{"compound": "Ga4AlP3Sb2", "space_group": "Cm", "system": "(010) surface, 4.0 Å film", "method": "LDA", "valence band maximum below the vacuum level [eV]": 5.5}